Simulation summary

Compound & Space group & System & Method & Remark & E_vac − E_CBM [eV] & observed \\
\hline
HfSSe & P21/m & sheet, 1 layer & r²SCAN & - & 5.01 & - \\
α-Ga2O3 (0001) & - & film 9.0 angstroms in thickness & HSE06@PBE & - & 3.45 & Ga2O3 (C2/m): electron affinity 4 eV (approximate) \\
In3AlGa2S3Se3 & #8 & isolated sheet, 3 layers thick & PBEsol+D3 & doubtful & 4.21 & - \\
InGaSSe & - & Te on the Se site (Te_Se) in a sheet, on 1 of 9 sublattice sites & HSEsol & doubtful & 4.48 & - \\
WMoS4 & #59 & isolated sheet, 3 layers thick & LDA & - & 4.26 & - \\
GaAlSb2 (010) & #26 & film 22.7 angstroms in thickness & GGA-PBE & - & 4.03 & - \\
C (10-11) & #148 & H-terminated 13.4 Å slab & GGA-PBEsol & - & 0.98 & - \\
wurtzite SiGe & P63mc & (10-10) surface, 13.6 Å film, hydrogen-capped & HSE06@PBE & - & 3.35 & - \\
InGaAlP3 & P3m1 & (11-20) surface, 6.0 Å film & GGA-PBE & - & 4.82 & - \\
Ga2TeSe & #160 & isolated sheet, 3 layers thick & PW91 & doubtful & 4.90 & - \\
SnGe3Se2Te2 & Cm & (010) surface, 6.2 Å film & LDA & - & 4.31 & - \\
Hf4TiSnS12 & P-1 & sheet, 2 layers & HSE & - & 5.59 & - \\
alpha-MoO3 & - & isolated sheet, 2 layers thick & LDA & - & 7.09 & MoO3 (Pnma): electron affinity 6.4 eV \\
BiSbSe3 & R3m & sheet, 1 layer & MS2 & doubtful & 4.85 & - \\
Li2ClI (11-20) & #166 & film 10.0 angstroms in thickness & r²SCAN & - & 1.81 & - \\
HfWO4 (100) & #2 & film 10.0 angstroms in thickness & LDA & - & 3.59 & - \\
B1 RbF (001) & - & film 11.2 angstroms in thickness & GGA-PBEsol & - & 0.74 & - \\
delafossite CuInO2 (11-20) & - & film 10.1 angstroms in thickness & HSE & - & 3.88 & - \\
LaCuOS (100) & #129 & film 8.0 angstroms in thickness & GGA-PBE & - & 2.31 & - \\
PbSnTe2 & P4/mmm & (110) surface, 6.4 Å film & HSE & - & 3.23 & - \\
InN & - & (10-10) film, about 12 Å thick, with Ga for the outermost In & GGA-PBEsol & - & 5.13 & - \\
3R-GaSe & - & isolated sheet, 2 layers thick & r2SCAN+D4 & - & 3.64 & GaSe (phase not stated): electron affinity 3.35 eV \\
GeSiO4 & Pmn21 & (100) surface, 4.2 Å film & HSE06@PBE & - & 6.68 & - \\
monoclinic ZrO2 & P21/c & (001) surface, 5.3 Å film & GGA-PBE & - & 3.10 & ZrO2 (phase not stated): electron affinity 2.4 eV \\